DFT results

PBE+D3(BJ) predicts that NaCl-type barium telluride (-1.5% strain applied along the [110] axis) has a hole mass (harmonic mean over directions) of 0.384 m_e, an energy relative to the unstrained cell of 1.040 meV/atom and a uniaxial stress, positive in tension of -0.507 GPa.